DFT results

Crystal & Symmetry & System & Theory & Remark & Result & experiment \\
\hline
CsKSiH6 & #216 & (110) facet, thickness t = 11.4 Å & HISS+SOC & - & ionization potential (IP) 5.25 eV & - \\
lanthanum yttrium titanium oxide (LaYTiO5) & #1 & neutral V_{Ti} defect, 32-atom supercell, referenced to the pure elements & r2SCAN & - & formation energy E_f 15.76 eV & - \\
rubidium potassium calcium antimonide (RbKCa2Sb2) & #99 & neutral V_{Rb} defect, 24-atom supercell, referenced to the pure elements & MACE-MPA-0 (machine-learned potential) & - & formation energy E_f 1.23 eV & - \\
sodium titanium oxide (Na2TiO3) & - & (001)-oriented slab, thickness ~8 Å, K replacing the outermost Na atoms & HSE06 & - & electron affinity 0.69 eV & - \\
barium copper oxide (Ba2CuO4) & #139 & (001) facet, thickness t = 12.8 Å & r2SCAN & - & E_surf 0.39 J m⁻² & - \\
intermetallic PdPtSn & #189 & Ni_{Pt} defect, 1/9 substitution & PBEsol & - & density of electronic states g(E) within roughly 0.4 eV on either side of the Fermi level 0.335 states/eV per atom & - \\
lanthanum palladium silver phosphide (La2Pd3AgP4) & #115 & neutral Pd_{Ag} defect, 40-atom supercell, referenced to the pure elements & r2SCAN & - & formation energy E_f -1.05 eV & - \\
molybdenum(IV) telluride (MoTe2) & #186 & atomically thin sheet, 3L & HISS & - & theoretical energy band gap 1.46 eV & MoTe2 (phase not stated): optical gap = 1.1 eV (monolayer, A-exciton energy) \\
Rb2VSe5 & C2 & (001) surface, 4.9 Å film & r2SCAN & not the ground state & maximum site-projected spin moment 1.089 Bohr magnetons & - \\
intermetallic Mg4Au3Ga & #123 & (110) facet, thickness t = 11.6 Å & OFR2 & - & theoretical energy band gap 0.00 eV & - \\
potassium gold gallium telluride (KAuGa2Te4) & #82 & - & PET-OMat-S (machine-learned potential) & doubtful: it relaxed to a cell whose proportions differ from the given one's by over 8% & highest zone-center phonon frequency of the computed cell 191.8 cm^-1; mixing energy relative to AuGaTe2 and KGaTe2 in the I-42d structure 89.27 meV/atom & - \\
intermetallic YPt9Ga2 & #123 & neutral H_{i} defect, 24-atom supercell, referenced to the pure elements & SevenNet-l3i5 (machine-learned potential) & - & formation energy E_f 0.42 eV & - \\
1T-ZrTe2 & P-3m1 & Pb substituting for Zr, 25% Pb & HSE12s & - & density of electronic states g(E) within roughly 0.4 eV on either side of the Fermi level 0.452 states/eV per atom & - \\
Ga2Al4P3As3 & #8 & N_{P} defect (site 3 of 3), 1/6 substitution & PBEsol & doubtful: it relaxed to a cell whose proportions differ from the given one's by over 8% & theoretical highest occupied to lowest unoccupied eigenvalue gap 0.122 eV & - \\
strontium palladium arsenide (Sr2Pd4As3) & #119 & - & HSE06 & doubtful & density of electronic states g(E) within roughly 0.2 eV on either side of the Fermi level 0.327 states/eV per atom & - \\
cobalt nickel boride (Co5NiB2) & #5 & - & PBEsol & doubtful: the cell's symmetry or starting geometry may have kept it from a lower structure & mixing energy relative to Ni3B and Co3B in the I-42m structure 11.89 meV/atom & - \\
intermetallic Y3Ru2Ni & #123 & - & r2SCAN & - & density of electronic states g(E) within roughly 0.4 eV on either side of the Fermi level 0.490 states/eV per atom; arithmetic mean of the Voigt and Reuss shear moduli 48.57 GPa; Young's modulus E in the Hill approximation 126.6 GPa; elastic modulus C11 203.6 GPa; elastic modulus C12 60.13 GPa; elastic modulus C13 62.66 GPa & - \\
tantalum tungsten carbide (TaWC) & #164 & - & HSE06 & - & density of electronic states g(E) within roughly 0.4 eV on either side of the Fermi level 0.284 states/eV per atom & - \\
intermetallic TiMo4 & #166 & (0001) facet, thickness t = 18.1 Å & PBEsol & - & E_surf 3.12 J m⁻² & - \\
wurtzite BeO & P63mc & P substituting for O, 6.25% P & LDA & - & total magnetic moment per cell 1 Bohr magnetons; maximum site-projected spin moment 0.232 Bohr magnetons & - \\
intermetallic Y2ZnGa3 & #156 & (11-20) facet, thickness t = 8.7 Å & WC & - & work function Φ 3.80 eV & - \\
Ag2TeI6 & #162 & atomically thin sheet, 4L & PET-OMat-S+D3(BJ) (machine-learned potential) & - & cleavage energy 0.23 J m⁻² & - \\
silver bismuth fluoride (AgBiF5) & #15 & - & PBEsol & - & unit cell dimension a 9.221 Å; length of lattice vector b 7.640 Å; lattice parameter c 7.529 Å & - \\
HfZrAsP & #160 & neutral P_{i} defect, periodic cell with 28 atoms & r2SCAN & - & maximum change in position of a host atom 0.323 Å & - \\
vanadium indium fluoride (VInF3) & #12 & - & HSE06 & - & maximum site-projected spin moment 1.988 Bohr magnetons & - \\
lanthanum scandium germanide (La3Sc2Ge3) & #193 & Lu_{Sc} defect, 1/8 substitution & MS-B86bl & doubtful: it includes the strain energy of another functional's geometry & energy of substitution 0.05 eV & - \\
Sb2Ga2O4SeS & #107 & - & GAM & - & average volume per atom 17.2 A^3/atom & - \\
zirconium zinc antimonide (Zr6ZnSb2) & #157 & neutral V_{Zr} defect (11-fold site), 27-atom supercell, referenced to the pure elements & HSE06 & doubtful: it includes the strain energy of another functional's geometry & formation energy E_f 3.50 eV & - \\
scandium titanium tin oxide (Sc2Ti2Sn2O) & #139 & - & HSE06 & - & density of electronic states g(E) within roughly 0.2 eV on either side of the Fermi level 0.718 states/eV per atom & - \\
BaSrZn4AlSn3 & I212121 & - & LDA & doubtful & density of electronic states g(E) within roughly 0.4 eV on either side of the Fermi level 0.253 states/eV per atom & - \\
CdSnBiSb & I212121 & - & BEEF-vdW & doubtful: it includes the strain energy of another functional's geometry & E_form 0.03 eV/atom & - \\
intermetallic Yb3Pd4 & #148 & - & SOGGA & - & density of electronic states g(E) within roughly 0.4 eV on either side of the Fermi level 0.368 states/eV per atom & - \\